Computed values

At the DFT-PBEsol level, Co2ZrGe2 in I4/mmm (-1.6% isotropic strain within the (110) plane) shows an average DOS within approximately ±0.2 eV of the Fermi level of 0.644 states/eV per atom, a strain energy per atom of 8.395 meV per atom and an avg. in-plane stress (+ = tension) of -5.980 GPa. According to rVV10, GeNb3C3Sn in Pmm2 (+1.5% biaxial strain in the (001) plane) has an average DOS within approximately ±0.2 eV of the Fermi level of 0.504 states/eV per atom, a strain energy per atom of 2.829 meV per atom and an avg. in-plane stress (+ = tension) of 1.671 GPa. According to DFT-PBEsol, cubic perovskite BaMoO3 has an average DOS within approximately ±0.2 eV of the Fermi level of 0.365 states/eV per atom. According to BEEF-vdW, VTiSiC3 in P3m1 (P = 1.5 GPa) has an average DOS within approximately ±0.2 eV of the Fermi level of 0.448 states/eV per atom. According to DFT-HSE06, MgRh2In in Fm-3m has an average DOS within approximately ±0.2 eV of the Fermi level of 0.249 states/eV per atom and a ⟨vF⟩ of 9.641 10⁵ m/s. According to DFT (LDA), PtNi3Ge2Si2 in Amm2 has an average DOS within approximately ±0.2 eV of the Fermi level of 0.302 states/eV per atom. At the DFT (LDA) level, Sc2ZrGaC in P4/mmm shows an average DOS within approximately ±0.2 eV of the Fermi level of 0.387 states/eV per atom. At the HSE12s+SOC level, TiNbC2 in R3m shows an average DOS within approximately ±0.2 eV of the Fermi level of 0.385 states/eV per atom and a ⟨vF⟩ of 4.001 10⁵ m/s. At the DFT-HSE06 level, Ba2Ag3Ga in Pmm2 shows an average DOS within approximately ±0.2 eV of the Fermi level of 0.501 states/eV per atom. According to DFT-PBEsol, Ta2Nb2CN in P3m1 (+1% isotropic strain within the (11-20) plane) has an average DOS within approximately ±0.2 eV of the Fermi level of 0.383 states/eV per atom, a strain energy per atom of 4.211 meV per atom and an avg. in-plane stress (+ = tension) of 4.920 GPa. According to DFT (LDA), Ga4BP4Sb in R3m has an average DOS within approximately ±0.2 eV of the Fermi level of 0.116 states/eV per atom. At the DFT-r2SCAN level, MgYFe4 in F-43m shows an average DOS within approximately ±0.2 eV of the Fermi level of 0.710 states/eV per atom, a spin polarization around the Fermi energy of -58.32 % and a largest single-site spin moment (m_max) of 2.703 μ_B. At the DFT-r2SCAN level, AgSnF6 in P-1 ((001)-plane biaxial strain: +3%, cell clamped out of plane) shows an average DOS within approximately ±0.2 eV of the Fermi level of 0.590 states/eV per atom, a strain energy per atom of 2.287 meV per atom and an avg. in-plane stress (+ = tension) of 0.766 GPa. According to DFT (LDA), B4N2PAs in P3m1 (P = 12 GPa) has an average DOS within approximately ±0.2 eV of the Fermi level of 0.084 states/eV per atom. According to HSEsol, MgScCu2 in Fm-3m has an average DOS within approximately ±0.2 eV of the Fermi level of 0.543 states/eV per atom, a ⟨vF⟩ of 6.129 10⁵ m/s, a VRH shear modulus G of 38.65 GPa, a polycrystalline Young's modulus (Hill) of 100.7 GPa, an elastic modulus C11 of 119.3 GPa and an elastic modulus C12 of 67.77 GPa. At the vdW-DF-cx level, Au2Cu3In in P-6m2 shows an average DOS within approximately ±0.2 eV of the Fermi level of 0.281 states/eV per atom. At the WC level, Ta2V2CN in P3m1 shows an average DOS within approximately ±0.2 eV of the Fermi level of 0.436 states/eV per atom. At the DFT-PBEsol level, Ca3Ag in Pm-3m shows an average DOS within approximately ±0.2 eV of the Fermi level of 0.965 states/eV per atom and a ⟨vF⟩ of 2.912 10⁵ m/s. According to DFT-HSE06, L12 Ni3Co in Pm-3m (+1.6% biaxial strain in the (001) plane) (remark: doubtful: the cells may be in different spin or electronic states, so their differences needn't come from the stated change) has an average DOS within approximately ±0.2 eV of the Fermi level of 0.326 states/eV per atom, a spin polarization around the Fermi energy of -41.23 %, a largest single-site spin moment (m_max) of 2.335 μ_B, a strain energy per atom of 47.08 meV per atom and an avg. in-plane stress (+ = tension) of -2.144 GPa. Experiment gives unstrained Ni3Co (Fm-3m) an ordered moment of 1.9 μB (for Co, neutron diffraction). At the r2SCAN+SOC level, BaIr2Ni in R3m shows an average DOS within approximately ±0.2 eV of the Fermi level of 0.986 states/eV per atom and a ⟨vF⟩ of 1.181 10⁵ m/s. At the WC level, Nb2VMn in Fm-3m shows an average DOS within approximately ±0.2 eV of the Fermi level of 1.070 states/eV per atom and a ⟨vF⟩ of 4.284 10⁵ m/s. At the DFT (LDA) level, RuIr2Cu in P4/mmm shows an average DOS within approximately ±0.2 eV of the Fermi level of 0.746 states/eV per atom and a ⟨vF⟩ of 5.134 10⁵ m/s. According to optPBE-vdW, Cu8Ga in I4/mmm has an average DOS within approximately ±0.2 eV of the Fermi level of 0.304 states/eV per atom. According to optB88-vdW, NiSiGe in F-43m (cell parameters taken from NiAlGe) has an average DOS within approximately ±0.2 eV of the Fermi level of 0.359 states/eV per atom, a ⟨vF⟩ of 7.770 10⁵ m/s and a largest single-site spin moment (m_max) of 0.000 μ_B.